DFT results

GGA-PBEsol predicts that the Sr-Cd-Tl compound SrCdTl2 (P4/mmm) has a net moment of 0.00 μB per atom. r²SCAN gives the Li-Pt-Ga compound LiPt2Ga (Fm-3m) a net moment of 0.00 μB per atom.